1. pristine W(110), HfI4 adsorbed on a full inhibitor layer of acetic acid (bound by AcOH → C2H3O2* + ½ H2; 7.4 per nm²), supercell area of 1.48 nm²: transition-state theory on optB88-vdW//r²SCAN+rVV10 (remark: not checked against measurements; with estimated vibrations) log10 k_des (k_des in s⁻¹) for desorption of the intact molecule at 150 °C 11.5, log10 k_des (k_des in s⁻¹) for desorption of the intact molecule at 250 °C 12.8
2. the aqueous cleavage of the Si-Si bond of Si(SiH3)F2-SiH3 (a cluster model of silicon) by HF, 3 further explicit waters, etchant at 1 mol/L, associative path: ωB97M-V/C-PCM//B3LYP-D4 (remark: this method missed its lab check; the change with temperature is unreliable) log10(k_Eyring/s⁻¹) per bond at 80 °C with 1 mol/L etchant -0.6